Simulation summary

DD-PBE0 on HSE06 geometries gives the Cu-N pair (Cu_{i}–N_{O}) in alpha-aluminium oxide [R-3c] (charge -1, spin 1/2, about C1 symmetry, nucleus: O with 4 Al at 1.85 to 2.00 Å, 1.9 Å from the atom with the most spin) (remark: this charge is never the stable one) an isotropic part of the ¹⁷O hyperfine tensor of -32.4 MHz, a ¹⁷O dipolar hyperfine coupling T (A∥ = a_iso + 2T) of -2.53 MHz, a quadrupolar coupling constant χ of oxygen-17 of 2.49 MHz and an atomic spin population (Voronoi partitioning) of 0.018 electrons.
r²SCAN on HSE06 geometries gives C on O's site next to Ta on Hf's site in monoclinic HfO2 [P21/c] (charge 0, spin 1/2, on the O site with 4 Hf at a mean 2.20 Å, about C1 symmetry, nucleus: O with 3 Hf at 2.13 to 2.29 Å and 1 Ta at 2.26 Å, 2.62 Å from the atom with the most spin) (remark: this charge is never the stable one; in a test radical the isotropic part was over 25% off the all-electron value) an isotropic part of the ¹⁷O hyperfine tensor of -17.4 MHz and a ¹⁷O dipolar hyperfine coupling T (A∥ = a_iso + 2T) of -5.08 MHz.